{"formula": "AgHg2BSe4", "sg": "Pmn2_1", "xc": "r²SCANh", "heat of formation [eV per atom]": -0.23}
{"formula": "SrZn2O3", "sg": "Immm", "xc": "HSE06 with spin-orbit coupling where it matters, averaged at 300 K, over all directions", "average hole effective mass (HSE06) [m0]": 1.10}
{"formula": "Sr2ZnAl", "sg": "Amm2", "case": "spin-orbit: if heavy", "xc": "r2SCAN meta-GGA", "ω_log (r2SCAN, with any SOC correction) [meV]": 11.1, "λ⟨ω²⟩ (r2SCAN, with any SOC correction) [meV²]": 78}
{"formula": "Hf5ZnSb3", "sg": "P6_3/mcm", "xc": "r2SCAN meta-GGA", "rigidity modulus [GPa]": 74, "Young's modulus E [GPa]": 187}